Simulation summary

Task: estimate the ωB97X-D3(BJ) result for the gas-phase ligand exchange Ni(acac)2 + SiH2I2 → Ni(acac)I + SiH2IOC(CH3)(CHC(CH3)(O)) (acac: acetylacetonate).
Answer: second reactant's reacting Si–I bond length 2.41 Å, Si–I Mayer bond order in the second reactant (reacting bond) 1.18 and q(Si) (Hirshfeld, second reactant) 0.24 e

Q: What does ωB97X-D3(BJ) give for the silyl-transfer reaction HfI4 + Si2Cl6 → Hf(SiCl3)I3 + SiCl3I in the gas phase?
A: The new Si–I bond length in the second product is 2.39 Å, the Mayer bond order between the newly bonded Si and I atoms in the second product is 1.24 and the Hirshfeld charge of the silicon atom in the second product is 0.29 e.